When the short-circuited W(110)/Pca2_1-Hf0.5Zr0.5O2(001)/W(110) heterostructure (thickness: 8 cation planes, alloy: ordered, electrodes: bcc W strained to the film, model: abrupt, single-domain, P reference: cubic fluorite, top interface: 1/2 added H per outermost cation) is calculated with TASK on r2SCAN+rVV10 geometries (remark: not checked against measurements), the shift in the average of the top and bottom electron barriers on switching the polarization from down to up is -0.21 eV.

When a shorted capacitor of polar (Pca21) Hf0.5Zr0.5O2 (001) between Mo(110) electrodes (8 cation planes thick, ordered alloy, bcc Mo strained to fit the film, abrupt single-domain model, polarization counted from cubic fluorite, with Al in place of all the outermost cations and 1/2 O removed for each outermost cation at its top interface) is calculated with RPBE on r2SCAN+rVV10 geometries (remark: not checked against measurements), the shift in the average of the top and bottom electron barriers on switching the polarization from down to up is -0.78 eV and the energy difference between polarization states (up minus down) is -0.31 J/m2.

We ran TASK on r2SCAN+rVV10 geometries on a short-circuited Pt(001)/PbTiO3(001)/Pt(001) capacitor with a tetragonal P4mm film (17 cation planes thick, ending in PbO, fcc Pt strained to fit the film, abrupt single-domain model, with Ca in place of all the outermost cations at its top interface) (remark: not checked against measurements; carriers spilled into the film in r2SCAN+rVV10, so barriers and fields reflect a pinned band edge, not the interface) and found that its shift in the average of the top and bottom electron barriers on switching the polarization from down to up is -1.11 eV.

When the short-circuited Ru(0001)/Pca2_1-Hf0.5Zr0.5O2(111)/Ru(0001) heterostructure (6 cation planes thick, ordered alloy, hcp Ru strained to fit the film, abrupt single-domain model, polarization counted from cubic fluorite, with La in place of all the outermost cations and 1/2 O removed for each outermost cation at its top interface) is calculated with PBEsol on r2SCAN+rVV10 geometries (remark: not checked against measurements), the shift in the average of the top and bottom electron barriers on switching the polarization from down to up is -0.22 eV and the energy difference between polarization states (up minus down) is -0.16 J/m2.